Simulation summary

Compound, Space group, Case, Theory, Average volume per atom [Å³/atom]
rhombohedral MgPbO₃, No. 161, -, MACE-MPA-0 (machine-learned potential), 12.5
zinc-blende SiGe, F-43m, -1.5% biaxial strain in the (001) plane, PBEsol, 21.1
trigonal Ag₂ScAlO₄, No. 164, -, r2SCAN, 12.4
orthorhombic Ta₂Se₅, No. 65, -, SevenNet-l3i5 (machine-learned potential), 28.8